{"formula": "AlN(10-10), with one F on each top Al and one H on each top N, after replacing 6.5 N per nm² by 3 F each", "case": "0.93 nm² cell", "xc": "r2SCAN+rVV10", "remark": "a rebuilt layer, which a real surface needn't reach", "number of broken back bonds per cell": 6}
{"formula": "reconstructed clean β-Ga2O3(010) surface after adsorption of 15.3 HF molecules per nm²", "case": "in-plane supercell area: 1.37 nm2", "xc": "r2SCAN+rVV10", "remark": "a rebuilt layer, which a real surface needn't reach", "number of broken back bonds per cell": 19}